First-principles data

Formula & Symmetry & Theory & Remark & Energy of mixing from CsO and RbO in the Cmce structure [meV/atom] \\
\hline
CsRbO2 & C2221 & GAM & doubtful: it includes the strain energy of another functional's geometry & 6.368 \\